compound, symmetry, system, method, nearest O–Ru separation [Å]
elemental ruthenium (Ru), #194, "pair of substitutional molybdenum (replacing ruthenium) and interstitial oxygen atoms, 96-site cell, d_pair = 3.12 Å, 2 host neighbors in common, CN(O–Ru) = 4", DFT (r2SCAN), 1.88